rVV10 gives B2NP (Amm2) (external pressure of 1 GPa) a volume of 12 Å³/atom.